Computed values

α-cristobalite SiO$_2$(101) slab with 4.9 single Si–OH groups per square nanometer of surface, reaction La-O-H* + Ti(OMe)4 → La-O-Ti(OMe)3* + MeOH (next cycle's ligand exchange; following O-H* + LaCp3 → O-La(C5H5)2* + CpH and then O-La(C5H5)2* + H2O → O-La(C5H5)(OH)* + CpH and then O-La(C5H5)(OH)* + H2O → O-La(OH)2* + CpH; the grafted La is bonded to two O and two OH of the surface), 1.63 nm² supercell by RPBE//r2SCAN+rVV10 (remark: r2SCAN+rVV10 missed its lab check on barriers; the starting surface has a lower form) → intrinsic activation energy (adsorbed state to transition state) 0.48 eV, transition-state energy relative to the separated reactants -0.07 eV, reverse barrier from the adsorbed products 0.29 eV, effective activation barrier E$_{eff}$ (maximum height of any state above any preceding state, desorption included) 0.48 eV